Computed values

Nb3VMo2Si2 [#25] | optB88-vdW (remark: doubtful: it includes the strain energy of another functional's geometry) | V2MoSi–Nb2MoSi mixing energy (P42/mmc endmembers as reference) 13.25 meV per atom
NbVMoSi [#40] | rev-vdW-DF2 (remark: doubtful: it includes the strain energy of another functional's geometry) | V2MoSi–Nb2MoSi mixing energy (P42/mmc endmembers as reference) 10.37 meV per atom
NbV3Mo2Si2 [#25] | optB88-vdW (remark: doubtful: it includes the strain energy of another functional's geometry) | V2MoSi–Nb2MoSi mixing energy (P42/mmc endmembers as reference) 15.35 meV per atom